First-principles data

Compound & Space group & Theory & Shear modulus (Hill average) [GPa] & Young's modulus (Hill average) [GPa] & Elastic constant C11 [GPa] & Elastic constant C12 [GPa] & Elastic constant C13 [GPa] & Elastic constant C33 [GPa] \\
\hline
Cd2HgS2Te & I-4m2 & PBEsol & 15.11 & 41.39 & 81.98 & 32.34 & 46.49 & 61.84 \\
tetragonal AlTlAg2S4 & I-4, tetragonal & r2SCAN & 15.97 & 44.07 & 76.01 & 54.82 & 54.17 & 70.27 \\